Calculated properties

a VSi2/InAlP2(110) stack was studied in r2SCAN, where its specific interface energy γi equals 1.72 J/m2.

the Lu0.8Al0.2O1.5/GaN interface was studied in r²SCAN with hybrid band edges (remark: a learned potential made the glass; this method failed a lab check: barrier for electrons), where its conduction band lineup (insulator measured from the semiconductor) equals 1.305 eV.

Within r²SCAN+rVV10 with HSE06 band edges, hexagonal SrAgP(10-12) contacted by tetragonal Ti5Te4(110) (remark: this method failed a lab check: a barrier's change between two metals on one substrate) is found to have an electron Schottky barrier of 0.87 eV and a hole Schottky barrier of 0.08 eV.

the ZrO2/Ge7Sn interface was studied in r2SCAN (remark: a learned potential made the glass; this method failed its lab check), where its gate dielectric density equals 5.262 g cm⁻³ and its high-frequency dielectric constant of the insulator equals 4.525.

rhombohedral Fe2O3(0001) contacted by bcc Cs(111) was studied in r²SCAN+rVV10 with HSE06 band edges (remark: this method failed a lab check: a barrier's change between two metals on one substrate), where its electron Schottky barrier equals 1.15 eV and its hole Schottky barrier equals 2.29 eV.

Within r²SCAN+rVV10 with HSE06 band edges, hexagonal InN(11-20) on top of tetragonal AgInS2(101) is found to have a valence band lineup (film measured from the substrate) of -0.17 eV and a conduction band lineup (film measured from the substrate) of -0.94 eV.

tetragonal Cu2ZnGeS4(110)/orthorhombic LaGaO3(001) was studied in r²SCAN+rVV10, where its interfacial work of separation equals 0.93 J/m2, its closest atomic contact across the interface equals 1.96 Å and its interface dipole barrier equals 1.47 eV.

a TaPd2/6H-SiC(000-1) stack was studied in r²SCAN with HSE06 band edges (remark: this method failed its lab check), where its electron Schottky barrier equals 0.86 eV and its hole Schottky barrier equals 2.04 eV.

single-layer α-In2Se3 (octahedral In down) contacted by Sn(101) was studied in r²SCAN+rVV10, where its work per unit area to rigidly separate the interface equals 0.474 J/m2, its interlayer distance equals 2.767 Å, its contact work function equals 4.304 eV and its vacuum level change (sheet-covered minus bare surface) equals -0.459 eV.

Within r2SCAN, Al2O3 with a Mn3Ir metal gate (remark: a learned potential made the glass; this method failed a lab check: effective work function on HfO₂) is found to have a WF_eff of 4.651 eV.

a Mo(110)/TiO2(001) (brookite structure) stack was studied in r²SCAN+rVV10 with HSE06 band edges, where its electron Schottky barrier equals 0.38 eV.

hexagonal Tc(10-11)/tetragonal Cu2CdSnS4(103) was studied in r²SCAN+rVV10 (remark: this method failed a lab check: work of separation), where its interfacial work of separation equals 3.29 J/m2.

Within r²SCAN with HSE06 band edges, an AgZn/AlGaN2(0001) stack (remark: this method failed its lab check) is found to have an electron Schottky barrier of 1.61 eV and a hole Schottky barrier of 2.58 eV.

AlAs0.625Sb0.375/In0.5625Al0.4375As0.6875Sb0.3125 on InP(001) was studied in HSE06 + spin-orbit coupling, where its conduction band lineup (second layer measured from the first layer) equals -0.265 eV, its valence band lineup (first layer measured from the second layer) equals -0.309 eV, its theoretical Eg(first layer) equals 1.523 eV and its theoretical Eg(second layer) equals 0.948 eV.

Within r²SCAN+rVV10, hexagonal Sm(0001)/monoclinic AlNbO4(001) (remark: this method failed a lab check: work of separation) is found to have an interfacial work of separation of 1.55 J/m2.

CuSe2 on ZnO(0001) was studied in r²SCAN with HSE06 band edges (remark: this method failed its lab check), where its electron Schottky barrier equals 0.10 eV and its hole Schottky barrier equals 2.40 eV.